{"compound": "Cu2Au2InSb", "space_group": "Imm2", "method": "r2SCAN", "enthalpy of formation [eV per atom]": 0.03}
{"compound": "ZnPd2LaMg", "space_group": "No. 119", "system": "neutral zinc on the palladium site, 25-atom cell", "method": "r²SCAN+SOC", "DOS near EF (about ±0.4 eV) [states/eV per atom]": 0.501}
{"compound": "Y2IrGa3", "space_group": "P63/mmc", "method": "PBEsol", "DOS near EF (about ±0.4 eV) [states/eV per atom]": 0.553}
{"compound": "Ta2NbO6", "space_group": "P42/mnm", "method": "MACE-MPA-0 (machine-learned potential)", "enthalpy of formation [eV per atom]": -2.72}
{"compound": "ordered Ca3Sn0.75Si0.25O", "space_group": "No. 123", "method": "PBEsol", "remark": "doubtful: the cell and its end members may not have kept one structure", "ΔE_mix vs. Pnma Ca3SiO and Pnma Ca3SnO [meV per atom]": 2.840}
{"compound": "Fr4ZnP2", "space_group": "R-3m", "system": "neutral Fr vacancy (6-fold site), 28-atom cell", "method": "r2SCAN", "average outward displacement of the defect's nearest neighbors [Å]": 0.081, "maximum atomic displacement in the host lattice [Å]": 0.352}
{"compound": "D022 Al3Nb", "system": "iron replacing aluminum (site 2 of 2), 1 in 27", "method": "r2SCAN", "substitution energy E_sub [eV]": 1.28}
{"compound": "Ga4ZnSr2Ge3", "space_group": "No. 115", "system": "neutral native zinc interstitial, 40-atom cell", "method": "PBEsol", "DOS near EF (about ±0.4 eV) [states/eV per atom]": 0.325}
{"compound": "ordered Mg0.25Zn0.75O", "space_group": "No. 139", "system": "neutral magnesium-site vacancy, 40-atom cell, from the pure elements", "method": "LDA", "remark": "doubtful: it includes the strain energy of another functional's geometry", "energy of formation [eV]": 6.78}
{"compound": "Fe5Mn3", "space_group": "No. 166", "system": "copper replacing iron (site 3 of 3), 20% Cu", "method": "PBEsol", "unit-cell parameter a [Å]": 2.436, "lattice constant c [Å]": 48.40, "average nearest-neighbor distance at the 12-coordinate dopant site [Å]": 2.490}
{"compound": "Rh2CaB2(010) slab", "space_group": "No. 70", "system": "4.6 Å film", "method": "HSE06", "DOS near EF (about ±0.2 eV) [states/eV per atom]": 0.320}
{"compound": "Ta2Te3", "system": "neutral tellurium-site vacancy (site 3 of 3) in a sheet, 30-atom cell", "method": "HSE06", "E_vac − EF [eV]": 4.39}
{"compound": "SnK2Se3", "space_group": "No. 2", "system": "neutral tin-site vacancy, 36-atom cell, from the pure elements", "method": "LDA", "remark": "doubtful: it includes the strain energy of another functional's geometry", "energy of formation [eV]": 2.08}
{"compound": "Zn5Cu4Ba2(001) slab", "space_group": "No. 12", "system": "6.2 Å film", "method": "PBEsol", "calculated bandgap [eV]": 0.00}
{"compound": "PtTl2Cl4Br2(101) slab", "space_group": "No. 139", "system": "17.1 Å film", "method": "HSE06", "calculated bandgap [eV]": 2.61}
{"compound": "orthorhombic InYO3", "system": "mercury replacing indium, 1 in 8", "method": "PBEsol", "net spin magnetic moment per cell [μ_B]": 1, "maximum local spin moment [μ_B]": 0.242}
{"compound": "SnGaBaSb3", "space_group": "No. 11", "system": "neutral antimony-site vacancy (next to 2 Ba, 3 Ga and 1 Sn), 24-atom cell", "method": "r²SCAN+SOC", "DOS near EF (about ±0.4 eV) [states/eV per atom]": 0.337}
{"compound": "CuEuSb", "space_group": "No. 194", "system": "neutral native antimony interstitial, 24-atom cell", "method": "PBEsol", "maximum atomic displacement in the host lattice [Å]": 1.340}
{"compound": "GaNiFeMn", "space_group": "No. 216", "method": "LDA", "DOS near EF (about ±0.4 eV) [states/eV per atom]": 0.822, "spin polarization near the Fermi level [%]": 42.27, "maximum local spin moment [μ_B]": 2.612, "MCA energy (positive for easy-axis anisotropy) [meV per atom]": 0.000, "magneto-crystalline anisotropy energy (MAE) per volume (positive values favour an easy axis) [MJ/m³]": 0.000, "orbital magnetic moment μL of the most magnetic species [μ_B]": 0.021}
{"compound": "IrBa2O4", "space_group": "No. 139", "system": "selenium replacing oxygen (next to 1 Ir), 1 in 20", "method": "r²SCAN+D3(BJ)", "DOS near EF (about ±0.4 eV) [states/eV per atom]": 0.470}
{"compound": "La6GeSe5", "space_group": "No. 12", "method": "r²SCAN+SOC", "DOS near EF (about ±0.4 eV) [states/eV per atom]": 0.492}
{"compound": "PtSr2NSb", "space_group": "No. 123", "system": "yttrium replacing strontium, 1 in 12", "method": "r²SCAN+SOC", "DOS near EF (about ±0.4 eV) [states/eV per atom]": 0.304}
{"compound": "In2BSb3", "space_group": "No. 119", "method": "SevenNet-l3i5 (machine-learned potential)", "lowest zone-center optical phonon frequency (negative if imaginary) [1/cm]": 35.55}
{"compound": "TiCu4SiSe2Te4", "space_group": "No. 8", "method": "r2SCAN", "DOS near EF (about ±0.4 eV) [states/eV per atom]": 0.469}
{"compound": "Hf5N4", "space_group": "No. 166", "system": "oxygen replacing nitrogen (site 2 of 2), 1 in 16", "method": "r²SCAN+rVV10", "substitution energy E_sub [eV]": -0.91}
{"compound": "PtCoFe(11-20) slab", "space_group": "No. 187", "system": "8.2 Å film", "method": "SevenNet-l3i5 (machine-learned potential)", "γ_surf [J/m2]": 2.44}
{"compound": "CaIrP", "space_group": "P213", "system": "(001) surface, 9.2 Å film", "method": "HSE12s", "E_vac − EF [eV]": 3.95}
{"compound": "ordered Ba0.5Sr0.5PbO2", "space_group": "No. 65", "method": "PBEsol", "enthalpy of formation [eV per atom]": -1.87}
{"compound": "HfCu2Se3", "space_group": "No. 11", "system": "2D sheet, 1 layer", "method": "LDA", "IP [eV]": 5.02}
{"compound": "Cu6TaTi2", "space_group": "No. 191", "method": "r²SCAN+SOC", "DOS near EF (about ±0.4 eV) [states/eV per atom]": 0.515}
{"compound": "Ag2Pd9Nb", "space_group": "No. 123", "system": "gold replacing palladium (site 1 of 4), 1 in 18", "method": "PBEsol", "substitution energy E_sub [eV]": 0.37}
{"compound": "AlWTi2", "space_group": "No. 225", "system": "zirconium replacing titanium, 1 in 16", "method": "r²SCAN+SOC", "DOS near EF (about ±0.4 eV) [states/eV per atom]": 0.606}